1. ordered Hf0.75Ti0.25Fe2 (R3m, rhombohedral), ε_biax = +0.75% in the (10-10) plane: r2SCAN (remark: doubtful) mean atomic volume 14.3 A^3/atom
2. ZrVSi2O7 (C2, monoclinic), FM state: revTPSS me* 1.93 m_0
3. Mg2Zn4Se5S (P1, triclinic): TASK calculated min. direct gap 3.212 eV
4. germanium ditelluride (P2_1/c, monoclinic): rev-vdW-DF2 formation enthalpy 0.02 eV/atom
5. MgCrFe2B4 (Pmmm, orthorhombic): PBEsol net magnetic moment μ 0.26 μB per atom
6. ordered Zn0.375Hg0.625S (Pm, monoclinic): r2SCAN mean atomic volume 23.4 A^3/atom
7. TaMnNiRh (I-4m2, tetragonal), [001] axis strained uniaxially by +1.5%: PBEsol density of states within about 0.4 eV of the Fermi energy 0.842 states/eV per atom, maximum local spin moment 2.350 μB, strain-induced change in total energy 2.229 meV per atom, uniaxial stress (+ tensile, − compressive) 3.797 GPa
8. Tl3MnCl5 (I4/mcm, tetragonal): r²SCAN+rVV10 mean atomic volume 27.6 A^3/atom
9. CaCu3O4 (Cmmm, orthorhombic), [010] axis strained uniaxially by -1.5%: MACE-MPA-0 (machine-learned potential) strain-induced change in total energy 2.395 meV per atom, uniaxial stress (+ tensile, − compressive) -4.152 GPa
10. BeCdZnSe3 (Imm2, orthorhombic): PBEsol ε(0) 10.1
11. BeMn3Te4 (P-4m2, tetragonal), in the BeZn3Te4 lattice: HSE06 net magnetic moment μ 1.87 μB per atom
12. Mg3Sn2S3Te2 (R3m, rhombohedral): BEEF-vdW (remark: doubtful: it includes the strain energy of another functional's geometry) formation enthalpy -0.81 eV/atom
13. SiO2 (Ama2), at 16 GPa: PBEsol hole effective mass (harmonic mean over directions) 2.692 m_0
14. Ni2BC (P21/m): PBEsol density of states within about 0.4 eV of the Fermi energy 0.413 states/eV per atom, ΔE vs. Amm2 order 15.69 meV per atom
15. Sr2CoPd3Ga4 (P-4m2, tetragonal): PET-OMat-S (machine-learned potential) mean atomic volume 19.9 A^3/atom
16. MoMn2Ga (Fm-3m): MACE-MPA-0 (machine-learned potential) B0 220 GPa